Relaxed structures from a DFT study of these cases:
- perovskite CaTiO3 with 4 Na for Ca and 4 Nb for Ti in 8 formula units; one quasi-random cell, stress-free
- perovskite NaNbO3; stress-free

They can include metastable forms, forms that only their symmetry keeps from distorting, and reference structures, such as a clean host or a free molecule. Many lattices were held, and may come from another functional. Learned potentials proposed many of the starting structures, and made any amorphous part.

A crystal, started in the perovskite structure (4 Ca, 4 Na, 4 Nb, 24 O and 4 Ti atoms), loosely relaxed in PBEsol with the lattice free:
40
Lattice="7.7238 0.0088 0.0602 0.0088 7.7053 0.02 0.0601 0.02 7.6864" pbc="T T T"
O 1.632 1.757 0.025
O 1.574 6.007 0.047
O 6.151 2.236 0.056
Ca 0.188 3.743 0.084
Na 3.827 3.724 0.089
O 6.28 5.514 0.079
O 6.257 0.025 1.727
O 3.936 1.618 1.738
O 2.162 3.871 1.679
O 3.922 6.164 1.679
Ti 1.835 1.926 1.905
Ti 5.719 1.867 1.885
Nb 1.922 5.749 1.944
Nb 5.77 5.731 1.961
O 1.707 0.023 2.226
O 0.052 2.21 2.189
O 5.519 3.884 2.2
O 0.04 5.534 2.352
Ca 3.666 0.093 3.688
Ca 7.593 0.097 3.752
O 5.617 1.557 3.896
O 2.256 2.088 3.861
Na 0.21 3.758 3.933
Na 3.838 3.781 3.927
O 2.389 5.666 3.883
O 5.551 6.236 3.924
O 0.072 1.604 5.524
O 6.16 3.904 5.505
O 0.097 6.206 5.481
O 2.328 0.046 5.625
Ti 1.97 1.878 5.688
Ti 1.908 5.743 5.734
Nb 5.777 1.973 5.787
Nb 5.764 5.794 5.83
O 1.654 3.92 5.938
O 3.934 2.246 6.022
O 5.665 0.036 6.24
O 3.956 5.539 6.152
Ca 7.753 0.075 7.526
Na 3.673 0.087 7.599

A crystal, started in the perovskite structure (4 Ca, 4 Na, 4 Nb, 24 O and 4 Ti atoms), relaxed in r2SCAN+rVV10 with the lattice free:
40
Lattice="7.7115 -0.068 0.0068 -0.0681 7.6996 0.0086 0.0068 0.0086 7.6717" pbc="T T T"
Na 3.884 3.614 0.035
Na 3.925 7.622 0.035
O 7.646 5.42 1.498
O 6.135 -0.021 1.554
O 2.165 3.837 1.617
O 3.829 1.572 1.741
Ti 5.872 1.833 1.895
Ti 2.045 1.889 1.866
Nb 1.925 5.725 1.961
Nb 5.746 5.656 1.963
O 7.663 2.163 2.121
O 1.506 7.684 2.14
O 5.451 3.833 2.251
O 3.809 6.125 2.275
Ca 0.013 0.306 3.828
O 5.634 1.447 3.825
O 2.133 2.02 3.829
O 1.593 5.49 3.821
O 6.167 6.075 3.826
Ca 3.677 0.185 3.853
Na 7.663 3.792 3.855
Na 3.646 3.894 3.856
O 5.443 3.819 5.358
O 3.807 6.078 5.374
O -0.013 2.207 5.535
O 1.531 7.642 5.501
Ti 1.979 2.017 5.74
Nb 5.762 1.945 5.752
Nb 5.771 5.727 5.803
Ti 1.983 5.831 5.77
O 3.846 1.539 5.926
O 2.164 3.83 6.013
O 6.141 -0.042 6.083
O 7.632 5.4 6.141
O 2.111 6.089 7.649
O 1.621 1.725 7.659
O 5.951 2.316 7.663
Ca 0.254 3.675 7.673
O 5.308 5.493 7.665
Ca 0.17 7.579 7.652

A crystal, started in the perovskite structure (4 Ca, 4 Na, 4 Nb, 24 O and 4 Ti atoms), relaxed in LDA with the lattice free:
40
Lattice="7.6331 -0.079 0.0055 -0.0791 7.6201 0.0102 0.0055 0.0101 7.597" pbc="T T T"
Na 3.841 3.578 0.028
Na 3.873 7.541 0.032
O 6.089 -0.04 1.536
O 7.572 5.341 1.468
O 2.14 3.784 1.583
O 3.796 1.536 1.728
Ti 2.008 1.868 1.848
Ti 5.794 1.839 1.887
Nb 5.674 5.618 1.921
Nb 1.89 5.664 1.933
O 7.594 2.126 2.111
O 1.47 7.6 2.135
O 5.4 3.773 2.24
O 3.769 6.059 2.282
Ca 3.613 0.188 3.814
Ca 0.003 0.33 3.782
O 5.568 1.404 3.786
O 2.112 1.996 3.79
Na 7.55 3.759 3.805
Na 3.601 3.851 3.811
O 1.573 5.412 3.798
O 6.132 6.006 3.797
O 5.377 3.774 5.296
O 3.766 6.025 5.32
O 1.49 7.571 5.44
O -0.013 2.201 5.467
Nb 5.699 1.903 5.701
Ti 1.943 1.98 5.685
Nb 5.699 5.661 5.719
Ti 1.933 5.755 5.706
O 3.798 1.503 5.869
O 6.099 -0.042 6.04
O 2.135 3.793 5.976
O 7.561 5.336 6.109
O 1.581 1.69 7.583
O 5.887 2.298 7.595
Ca 0.251 3.628 7.594
O 5.242 5.429 7.595
O 2.096 6.042 7.583
Ca 0.162 7.471 7.577

A crystal, started in the perovskite structure (4 Ca, 4 Na, 4 Nb, 24 O and 4 Ti atoms), relaxed in PBEsol with the lattice free:
40
Lattice="7.7181 -0.0634 0.0032 -0.0635 7.7046 0.0092 0.0033 0.0092 7.6774" pbc="T T T"
Na 3.875 3.672 0.029
Na 3.919 7.665 0.03
O 7.663 5.42 1.493
O 2.147 3.834 1.629
O 6.071 7.654 1.573
O 3.833 1.576 1.766
Ti 2.045 1.897 1.865
Nb 5.782 5.783 1.933
Ti 5.851 2.004 1.953
Nb 1.928 5.74 1.961
O 7.669 2.149 2.115
O 1.505 7.687 2.123
O 5.478 3.83 2.238
O 3.817 6.11 2.276
Ca 0.009 0.335 3.819
O 5.646 1.45 3.824
O 2.113 1.998 3.828
Na 3.671 3.915 3.847
O 1.603 5.518 3.825
O 6.177 6.072 3.831
Ca 3.691 0.198 3.851
Na 7.668 3.834 3.857
O 5.458 3.828 5.377
O 3.812 6.09 5.384
O 7.7 2.14 5.547
O 1.521 7.653 5.515
Ti 1.979 2.026 5.736
Nb 5.77 1.961 5.77
Nb 5.787 5.75 5.804
Ti 1.985 5.854 5.769
O 3.845 1.552 5.901
O 2.143 3.835 6.001
O 6.141 -0.036 6.084
O 7.644 5.416 6.146
O 1.624 1.734 7.661
O 5.948 2.297 7.671
Ca 0.259 3.686 7.673
O 5.329 5.501 7.668
O 2.11 6.083 7.655
Ca 0.179 7.601 7.656
